Simulation summary

- La2Ir, (10-10)-oriented film, thickness ~11 Å, Ce replacing the outermost La atoms: DFT-PBEsol density of electronic states g(E) within roughly 0.2 eV on either side of the Fermi level 2.580 states/eV per atom, near-EF spin polarization 60.48 %, largest on-site spin moment 0.819 Bohr magnetons
- Ti2CrZn(110) surface (#123), thickness t = 6.5 Å: r2SCAN+rVV10 calculated band gap Eg 0.00 eV
- L21 UNi2In: DFT-PBEsol lattice parameter a 6.380 Å, D_calc 12.03 g/cm3, average nearest-neighbour interatomic distance 2.763 Å, shortest interatomic distance d_min 2.763 Å
- Ca5Zn2Al (#69): DFT (LDA) density of electronic states g(E) within roughly 0.4 eV on either side of the Fermi level 0.898 states/eV per atom
- NiAl5 (#123): hybrid DFT (HSE06) calculated band gap Eg 0.00 eV
- Ca3Zn2Cd2 (#71): DFT-PBEsol isotropic aggregate VP 3.707 km s⁻¹, polycrystalline shear wave velocity 2.017 km s⁻¹, Debye temperature (elastic) 228.8 K
- Hg8N4I3Cl (#164): DFT (r2SCAN) cell volume per atom 28.0 A^3/atom
- HgZn2S3(100) surface (#44), thickness t = 5.8 Å: N12-SX calculated band gap Eg 2.86 eV